DFT results

| Formula | Space group | System | Method | DOS within ~0.4 eV of E_F [states/eV per atom] |
|---|---|---|---|---|
| cubic AgLi₃ | Fm3̄m | - | r2SCAN meta-GGA | 0.326 |
| rhombohedral In₂PSb | R3m | - | PBE+D3(BJ) | 0.078 |
| rhombohedral InGaTe₂ | R3̄m | As substitutional on Te, As doping level: 25% | DFT (PBE) | 0.318 |
| HfMoN2 | P-6m2 | Zr substituting for Hf, 1 in 9 | DFT (PBEsol) | 0.291 |